First-principles data

Formula, Case, Functional, Remark, Quadrupole coupling C_Q of ¹⁷O [MHz], Field-gradient asymmetry η
amorphous InGaZnO4 with a low mass density of 5.53 g cm⁻³, "O atom (bonded to 1 In, 1 Ga and 2 Zn; to 1 In and 3 Zn without the defect; 3.07 Å from the defect) at interstitial H (charge -1; as H on metal; nearest metals Zn at 1.6 Å, Zn at 1.7 Å, In at 3.2 Å, In at 3.4 Å and Zn at 3.4 Å)", DFT-r2SCAN, such values missed their lab check; a learned potential made the glass; usually not the lowest form at this charge, -2.92, 0.42